{"formula": "ordered SrIn0.5Al1.5", "sg": "No. 8", "case": "(001)-oriented surface", "xc": "BEEF-vdW, on RPBE's structures", "adsorption energy of N by BEEF-vdW [eV]": -1.24}
{"formula": "TiMnPt2", "sg": "I4/mmm", "case": "(112) surface, slab: large", "xc": "BEEF-vdW, on RPBE's structures", "adsorption energy of N by BEEF-vdW [eV]": -0.49, "adsorption energy of O by BEEF-vdW [eV]": -1.24, "adsorption energy of N less that of O by BEEF-vdW [eV]": 0.75}
{"formula": "Al3Fe2", "sg": "No. 139", "case": "(110)-oriented surface, slab: large", "xc": "BEEF-vdW, on RPBE's structures", "adsorption energy of N by BEEF-vdW [eV]": -1.48}